DFT results

## Ag2Sr (space group P6/mmm)
r²SCAN results
remark: metallic, and in good metals electrons carry most of the heat
bulk over shear modulus: 2.49
longitudinal sound speed: 3.20 km/s
transverse sound speed: 1.64 km/s
mean sound speed: 1.84 km/s
Debye temperature: 183 K
minimum lattice thermal conductivity: 0.40 W/(m K)

## Zn3AuSr (space group I4mm)
r²SCAN results
remark: metallic, and in good metals electrons carry most of the heat
bulk over shear modulus: 3.91
longitudinal sound speed: 3.33 km/s
transverse sound speed: 1.46 km/s
mean sound speed: 1.65 km/s
Debye temperature: 179 K
minimum lattice thermal conductivity: 0.46 W/(m K)

## RhCaSr2 (space group Cmcm)
r2SCAN+rVV10 results
remark: metallic, and in good metals electrons carry most of the heat
bulk over shear modulus: 1.81
longitudinal sound speed: 3.21 km/s
transverse sound speed: 1.81 km/s
mean sound speed: 2.01 km/s
Debye temperature: 184 K
minimum lattice thermal conductivity: 0.36 W/(m K)

## SnGaIn2Ba (space group Imm2)
r²SCAN results
remark: metallic, and in good metals electrons carry most of the heat
bulk over shear modulus: 2.84
longitudinal sound speed: 3.14 km/s
transverse sound speed: 1.54 km/s
mean sound speed: 1.73 km/s
Debye temperature: 167 K
minimum lattice thermal conductivity: 0.36 W/(m K)

## Tl3B3S10 (space group P-1)
r²SCAN results
bulk over shear modulus: 2.10
longitudinal sound speed: 2.83 km/s
transverse sound speed: 1.53 km/s
mean sound speed: 1.70 km/s
Debye temperature: 180 K
minimum lattice thermal conductivity: 0.41 W/(m K)

## Ca6Au5Ga (space group Immm)
r²SCAN results
remark: metallic, and in good metals electrons carry most of the heat
bulk over shear modulus: 2.29
longitudinal sound speed: 3.35 km/s
transverse sound speed: 1.76 km/s
mean sound speed: 1.97 km/s
Debye temperature: 204 K
minimum lattice thermal conductivity: 0.46 W/(m K)

## CuCr2P4O14 (space group P2_1/c)
r2SCAN+U results
bulk over shear modulus: 1.26
longitudinal sound speed: 6.60 km/s
transverse sound speed: 4.10 km/s
mean sound speed: 4.52 km/s
Debye temperature: 581 K
minimum lattice thermal conductivity: 1.5 W/(m K)

## InIr2Ca2Ge3 (space group Cm)
r²SCAN results
remark: metallic, and in good metals electrons carry most of the heat
bulk over shear modulus: 1.91
longitudinal sound speed: 3.98 km/s
transverse sound speed: 2.21 km/s
mean sound speed: 2.46 km/s
Debye temperature: 271 K
minimum lattice thermal conductivity: 0.64 W/(m K)

## CoO2 (space group C2/m)
r2SCAN+U+rVV10 results
bulk over shear modulus: 1.79
longitudinal sound speed: 5.22 km/s
transverse sound speed: 2.96 km/s
mean sound speed: 3.29 km/s
Debye temperature: 456 K
minimum lattice thermal conductivity: 1.3 W/(m K)

## ScMo6S8 (space group P1)
r²SCAN results
remark: metallic, and in good metals electrons carry most of the heat
bulk over shear modulus: 2.72
longitudinal sound speed: 4.88 km/s
transverse sound speed: 2.43 km/s
mean sound speed: 2.72 km/s
Debye temperature: 306 K
minimum lattice thermal conductivity: 0.77 W/(m K)

## IrBa2Si (space group R3m)
r2SCAN+rVV10 results
remark: metallic, and in good metals electrons carry most of the heat
bulk over shear modulus: 4.02
longitudinal sound speed: 2.38 km/s
transverse sound speed: 1.03 km/s
mean sound speed: 1.16 km/s
Debye temperature: 106 K
minimum lattice thermal conductivity: 0.23 W/(m K)

## Nb3VIr4 (space group P2/m)
r²SCAN results
remark: metallic, and in good metals electrons carry most of the heat
bulk over shear modulus: 2.43
longitudinal sound speed: 5.32 km/s
transverse sound speed: 2.74 km/s
mean sound speed: 3.07 km/s
Debye temperature: 368 K
minimum lattice thermal conductivity: 0.97 W/(m K)

## Al2MnTe4 (space group I-42m)
r2SCAN+rVV10 results
bulk over shear modulus: 1.98
longitudinal sound speed: 3.51 km/s
transverse sound speed: 1.93 km/s
mean sound speed: 2.15 km/s
Debye temperature: 203 K
minimum lattice thermal conductivity: 0.41 W/(m K)

## Sn3InMg12 (space group P4/mmm)
r²SCAN results
remark: metallic, and in good metals electrons carry most of the heat
bulk over shear modulus: 1.78
longitudinal sound speed: 4.82 km/s
transverse sound speed: 2.73 km/s
mean sound speed: 3.04 km/s
Debye temperature: 322 K
minimum lattice thermal conductivity: 0.73 W/(m K)

## AuNi4La2Si3 (space group P-4m2)
r²SCAN results
remark: metallic, and in good metals electrons carry most of the heat
bulk over shear modulus: 3.57
longitudinal sound speed: 4.75 km/s
transverse sound speed: 2.15 km/s
mean sound speed: 2.42 km/s
Debye temperature: 282 K
minimum lattice thermal conductivity: 0.77 W/(m K)

## InRh2Sc2 (space group Immm)
r²SCAN results
remark: metallic, and in good metals electrons carry most of the heat
bulk over shear modulus: 3.70
longitudinal sound speed: 4.80 km/s
transverse sound speed: 2.14 km/s
mean sound speed: 2.42 km/s
Debye temperature: 271 K
minimum lattice thermal conductivity: 0.72 W/(m K)

## GaAgSr (space group P-6m2)
r²SCAN results
remark: metallic, and in good metals electrons carry most of the heat
bulk over shear modulus: 2.28
longitudinal sound speed: 3.50 km/s
transverse sound speed: 1.84 km/s
mean sound speed: 2.06 km/s
Debye temperature: 208 K
minimum lattice thermal conductivity: 0.46 W/(m K)

## La2O5C (space group Ama2)
r²SCAN results
bulk over shear modulus: 2.60
longitudinal sound speed: 5.71 km/s
transverse sound speed: 2.88 km/s
mean sound speed: 3.23 km/s
Debye temperature: 395 K
minimum lattice thermal conductivity: 1.1 W/(m K)

## CrNb5 (space group Cmmm)
r²SCAN results
remark: metallic, and in good metals electrons carry most of the heat
bulk over shear modulus: 2.99
longitudinal sound speed: 5.13 km/s
transverse sound speed: 2.47 km/s
mean sound speed: 2.77 km/s
Debye temperature: 320 K
minimum lattice thermal conductivity: 0.84 W/(m K)

## AlCu6Y12 (space group Im-3)
r²SCAN results
remark: metallic, and in good metals electrons carry most of the heat
bulk over shear modulus: 1.96
longitudinal sound speed: 4.38 km/s
transverse sound speed: 2.41 km/s
mean sound speed: 2.69 km/s
Debye temperature: 273 K
minimum lattice thermal conductivity: 0.60 W/(m K)

## CuSrAs (space group P-6m2)
r²SCAN results
remark: metallic, and in good metals electrons carry most of the heat
bulk over shear modulus: 1.49
longitudinal sound speed: 4.66 km/s
transverse sound speed: 2.77 km/s
mean sound speed: 3.07 km/s
Debye temperature: 324 K
minimum lattice thermal conductivity: 0.71 W/(m K)

## Ta2NbFe3 (space group P4/mmm)
r²SCAN results
remark: metallic, and in good metals electrons carry most of the heat
bulk over shear modulus: 2.63
longitudinal sound speed: 5.00 km/s
transverse sound speed: 2.51 km/s
mean sound speed: 2.82 km/s
Debye temperature: 345 K
minimum lattice thermal conductivity: 0.94 W/(m K)

## MgRh2Ga2 (space group P4/mbm)
r²SCAN results
remark: metallic, and in good metals electrons carry most of the heat
bulk over shear modulus: 4.00
longitudinal sound speed: 5.04 km/s
transverse sound speed: 2.18 km/s
mean sound speed: 2.47 km/s
Debye temperature: 299 K
minimum lattice thermal conductivity: 0.87 W/(m K)

## RhCrO4 (space group Cmmm)
r2SCAN+U results
remark: metallic, and in good metals electrons carry most of the heat
bulk over shear modulus: 2.27
longitudinal sound speed: 7.99 km/s
transverse sound speed: 4.21 km/s
mean sound speed: 4.70 km/s
Debye temperature: 651 K
minimum lattice thermal conductivity: 2.0 W/(m K)

## Nb3O7F (space group Cm)
r²SCAN results
bulk over shear modulus: 1.99
longitudinal sound speed: 7.69 km/s
transverse sound speed: 4.22 km/s
mean sound speed: 4.70 km/s
Debye temperature: 607 K
minimum lattice thermal conductivity: 1.7 W/(m K)

## Mg5RhAu4 (space group P4/mmm)
r²SCAN results
remark: metallic, and in good metals electrons carry most of the heat
bulk over shear modulus: 2.60
longitudinal sound speed: 3.87 km/s
transverse sound speed: 1.95 km/s
mean sound speed: 2.19 km/s
Debye temperature: 254 K
minimum lattice thermal conductivity: 0.66 W/(m K)

## CuNi3La2P4 (space group P-4m2)
r²SCAN results
remark: metallic, and in good metals electrons carry most of the heat
bulk over shear modulus: 1.82
longitudinal sound speed: 5.79 km/s
transverse sound speed: 3.26 km/s
mean sound speed: 3.63 km/s
Debye temperature: 431 K
minimum lattice thermal conductivity: 1.1 W/(m K)

## SnNi8 (space group I4/mmm)
r²SCAN results
remark: metallic, and in good metals electrons carry most of the heat
bulk over shear modulus: 2.33
longitudinal sound speed: 5.71 km/s
transverse sound speed: 2.98 km/s
mean sound speed: 3.33 km/s
Debye temperature: 440 K
minimum lattice thermal conductivity: 1.3 W/(m K)

## La4Sb2PTe (space group P2/m)
r2SCAN+rVV10 results
remark: metallic, and in good metals electrons carry most of the heat
bulk over shear modulus: 1.75
longitudinal sound speed: 4.28 km/s
transverse sound speed: 2.44 km/s
mean sound speed: 2.71 km/s
Debye temperature: 253 K
minimum lattice thermal conductivity: 0.50 W/(m K)

## Al4IrEuSi2 (space group P4/mmm)
r²SCAN results
remark: metallic, and in good metals electrons carry most of the heat
bulk over shear modulus: 1.85
longitudinal sound speed: 5.50 km/s
transverse sound speed: 3.08 km/s
mean sound speed: 3.43 km/s
Debye temperature: 389 K
minimum lattice thermal conductivity: 0.94 W/(m K)

## KZnBr3·2H2O (space group P2_1/c)
r²SCAN results
bulk over shear modulus: 2.19
longitudinal sound speed: 2.70 km/s
transverse sound speed: 1.44 km/s
mean sound speed: 1.61 km/s
Debye temperature: 181 K
minimum lattice thermal conductivity: 0.44 W/(m K)

## VNi2AgS4 (space group P-42m)
r²SCAN results
bulk over shear modulus: 2.91
longitudinal sound speed: 3.81 km/s
transverse sound speed: 1.85 km/s
mean sound speed: 2.08 km/s
Debye temperature: 225 K
minimum lattice thermal conductivity: 0.55 W/(m K)